First-principles data

Calculations on NH3 on the (101) surface of α-cristobalite SiO2 carrying 4.9 F atoms per nm² (molecular adsorbate, areal density 0.61 nm⁻²) with r²SCAN+rVV10 yield a min. nonbonded d(N···Si), N in adsorbate, Si in surface of 3.23 angstrom and a largest change in nitrogen-hydrogen bond length on adsorption of 0.002 angstrom.